DFT results

amorphous In-Ga oxide (In:Ga = 3:1), O atom (bonded to 2 In and 1 Ga at 1.81 to 2.16 Å), defect-free, quenched sample 7 | LAK on r2SCAN geometries (remark: such values missed their lab check; a learned potential made the glass) | ¹⁷O quadrupole coupling constant (C_Q) 5.24 MHz
amorphous In-Ga-Zn oxide (In:Ga:Zn = 1:1:2), O atom (bonded to 1 In, 1 Ga and 1 Zn; 3.01 Å from the defect) at an O vacancy with one H 3.1 Å away (charge -1; as H on metal; the missing O was bonded to 2 Ga and 1 Zn; the metals nearest to the vacant site are In at 1.8 Å, Zn at 2.1 Å, Ga at 2.7 Å, In at 3.0 Å and Ga at 3.1 Å) | DFT-r2SCAN (remark: such values missed their lab check; a learned potential made the glass; it may ionize in a larger cell; metals trap two of the electrons, and in HSE06 such forms are almost never as stable as charge +1) | ¹⁷O quadrupole coupling constant (C_Q) 4.20 MHz | quadrupole asymmetry parameter η 0.64